ordered PbSnSTe0.75Se0.25 in R3m
functional: DFT-HSE06
remark: doubtful: it includes the strain energy of another functional's geometry
alloy formation enthalpy from the R3m parent compounds PbSnSSe and PbSnSTe: 3.241 meV per atom